Formula	Symmetry	Case	Method	Remark	Result	measured
CuCsS	Cmcm, No. 63	neutral sulfur antisite on the copper site, 36-site supercell	LDA	doubtful	calculated widest gap near the Fermi level 1.642 eV	-
zinc blende GaN	-	-	DSH	-	calculated widest gap near the Fermi level 3.493 eV; calculated gap between filled and empty levels 3.493 eV	band gap = 3.23 eV (zincblende, direct, modulated photoreflectance)